{"compound": "MgBeS₂", "space_group": "I-42d, #122", "method": "DD-r²SCANH", "E_g^dir − E_g (DD-r2SCANH) [eV]": 0.00}
{"compound": "AgVO₃", "space_group": "Fmmm, #69", "method": "DD-r²SCANH with spin-orbit coupling", "E_g^dir − E_g (DD-r2SCANH) [eV]": 0.00}
{"compound": "Bi2Ti4O11", "space_group": "C2/c", "method": "DD-r²SCANH with spin-orbit coupling", "E_g^dir − E_g (DD-r2SCANH) [eV]": 0.38}
{"compound": "ZnGa₂SnN₄", "space_group": "I-4, #82", "method": "DD-r²SCANH with spin-orbit coupling", "E_g^dir − E_g (DD-r2SCANH) [eV]": 0.00}